Simulation summary

gas-phase reaction Se(SiMe3)Cl → SeCl + SiMe3 | PBE0-D3(BJ) | Se-Si bond distance to the departing ligand in the reactant complex 2.311 Å | sum of Wiberg-Mayer bond orders to the leaving ligand 0.89 | reciprocal of the compliance constant of the bond that breaks 173 N/m | Bader fragment charge of the leaving ligand before dissociation 0.69 e | electronic dissociation energy to unrelaxed fragments 340 kJ mol⁻¹
the gas-phase reaction SeMe(SiMe3) → SeMe + SiMe3 | PBE0-D3(BJ) | Se-Si bond distance to the departing ligand in the reactant complex 2.287 Å | sum of Wiberg-Mayer bond orders to the leaving ligand 0.94 | reciprocal of the compliance constant of the bond that breaks 193 N/m | Bader fragment charge of the leaving ligand before dissociation 0.65 e | electronic dissociation energy to unrelaxed fragments 343 kJ mol⁻¹